Calculated properties

[PBEsol ΔSCF on r2SCAN+rVV10 geometries] Mo(110), with half a layer of O in threefold hollows (2×1), surface Mo atom (bonded to 2 O and 10 Mo, and to N of the adsorbate; 0.9 Å below the adsorbate-free surface's top heavy atom) beside intact adsorbed NMe3, coverage 0.89 per nm² (remark: its lab check passed, but had no case like this): Mo 3d5/2 core-level binding energy relative to EF (calibrated against one experimental peak) = 228.35 eV, Mo 3d5/2 binding energy shift relative to the substrate peak = 0.45 eV